First-principles data

With PBEsol on HSE06 geometries, we obtain for the complex formed by a magnesium-for-hafnium substitution and an interstitial copper atom in baddeleyite-type HfO2 (charge 0, spin 1/2, about C1 symmetry, nucleus: Cu with 4 O at 1.90 to 1.95 Å, 1 Mg at 2.46 Å and 1 Hf at 2.65 Å, part of the defect and with the most spin) (remark: transition-metal guests' couplings missed their lab check; the orbital term is left out, and may be large) an axial hyperfine parameter b of copper-63 (A∥ = a_iso + 2b) of -209 MHz.